Calculated properties

formula & symmetry & method & calculated electronic band gap [eV] & observed \\
\hline
MoNiP & P-62m & DFT-r2SCAN & 0.0 & band gap 0 eV (Fe2P type, a metal, no gap) \\
triclinic Ti$_2$RaCs$_8$O$_9$ & P1 & DFT-HSE06 & 3.0 & - \\
orthorhombic TaAgK$_2$Te$_2$Se$_2$ & Fdd2 & DFT-HSE06 & 2.3 & - \\
orthorhombic Ti$_6$Sc$_2$KC$_8$ & Cmmm & DFT-r2SCAN & 0.0 & - \\